DFT results

MoWTa [P3m1], (11-20) surface, film thickness 11.3 Å; GGA-PBE; DOS near EF (about ±0.2 eV): 0.669 states/eV per atom
sodium thallide (NaTl) [Fd-3m], (001) surface, film thickness 3.7 Å; GGA-PBE (remark: doubtful); DOS near EF (about ±0.2 eV): 0.528 states/eV per atom
W2NbSi6 [C2/m], (110) surface, film thickness 8.6 Å; GGA-PBEsol; DOS near EF (about ±0.2 eV): 0.440 states/eV per atom
WP2 [Cmc21], (010) surface, 16.7 Å film; r2SCAN meta-GGA; DOS near EF (about ±0.2 eV): 0.276 states/eV per atom